Calculated properties

Calculations on RhNbSi (F-43m, No. 216) with HSE yield a calculated minimum direct band gap of 1.546 eV and a directional harmonic mean hole mass ⟨1/mh*⟩⁻¹ of 0.437 m_e.

Calculations on cuprous phosphide (Cu3P) (Pm-3m, No. 221) with HSE yield a calculated density of 4.304 g cm⁻³, an average nearest-neighbor distance of 2.203 Å, a lattice parameter a of 4.406 Å and a mean bond length between the P site and its 6 nearest neighbours of 2.203 Å. Experimentally, Cu3P (P63cm) has a density of 7.15 g/cm³.

With PET-OMat-S (machine-learned potential), we obtain for NbW3C2Si2 (P3m1, No. 156) a volume of 13.2 Å^3/atom.

Calculations on WScLu5O12 (P1, No. 1) with GGA-PBEsol (remark: without LO-TO splitting) yield a maximum zone-center phonon frequency (no LO-TO splitting) of 799 cm-1.